Simulation summary

When FrAlPo$_2$ (space group C2/c) is calculated with r2SCAN+rVV10 shifted to the HSE06 gap, the refractive index at long wavelengths is 2.47, the electronic permittivity is 6.10, the refractive index at 589 nm is 2.74, the birefringence at long wavelengths is 0.165, the birefringence at 589 nm is 0.194 and the onset of direct absorption at 1 per μm is 2.47 eV.